First-principles data

GeTaF₇ [P2₁]
functional: r2SCAN meta-GGA
remark: signs depend on the cell's orientation
d22 coefficient for second-harmonic generation: -2.12 pm/V
d23 coefficient for second-harmonic generation: 0.55 pm/V
d16 coefficient for second-harmonic generation: -0.14 pm/V
d14 coefficient for second-harmonic generation: 0.08 pm/V

CrN (chromium mononitride) [Cmcm]
functional: r2SCAN meta-GGA
rms vibrational amplitude of Cr in the a direction at 298 K: 0.052 angstrom
rms vibrational amplitude of Cr in the b direction at 298 K: 0.050 angstrom
r.m.s. amplitude of thermal vibration of Cr along the c-axis at T = 298 K: 0.049 angstrom
rms vibrational amplitude of N in the a direction at 298 K: 0.056 angstrom
rms vibrational amplitude of N in the b direction at 298 K: 0.055 angstrom
r.m.s. amplitude of thermal vibration of N along the c-axis at T = 298 K: 0.057 angstrom